Computed values

## gas-phase reaction SbMe2 → SbMe + Me
PBE0-D3(BJ) results
bond dissociation enthalpy at 298 K: 222.4 kJ mol⁻¹
reaction entropy ΔS$_r$ (298 K, 1 bar): 137 J/(mol K)